PdNb<sub>2</sub>Se<sub>6</sub> (#12), on the lattice of PdNb2S6 by HSE06 → theoretical bandgap 0.00 eV
Ba<sub>2</sub>In<sub>3</sub>Ge (#166) by LDA → theoretical bandgap 0.00 eV
Ga<sub>3</sub>AlPSb<sub>3</sub> (#8), -1% biaxial strain in the (010) plane by B1WC → theoretical bandgap 0.75 eV
Cd<sub>3</sub>ZnS<sub>3</sub>Se (#6) by HSE06 → theoretical bandgap 2.00 eV
TiTaInC (#186), on the lattice of TiVInC by HSE06 → theoretical bandgap 0.00 eV
Ti<sub>2</sub>W<sub>3</sub>S<sub>4</sub>Se<sub>6</sub> (#156) by HSE06 → theoretical bandgap 0.00 eV
Cd<sub>2</sub>Mg<sub>2</sub>SeTe<sub>3</sub> (#160) by HSE06 → theoretical bandgap 1.92 eV
BaCuTe2 (I-4m2) by HSE06 → theoretical bandgap 0.00 eV
MnNiPdO6 (P312) by HSE06 → theoretical bandgap 2.40 eV
YPt<sub>5</sub> (#216), on the lattice of YAu5 by r2SCAN+SOC → theoretical bandgap 0.00 eV
Ru<sub>2</sub>PtAl<sub>3</sub> (#10) by r2SCAN → theoretical bandgap 0.00 eV
YSc<sub>3</sub>C<sub>2</sub>Te<sub>2</sub> (#156) by HISS → theoretical bandgap 0.00 eV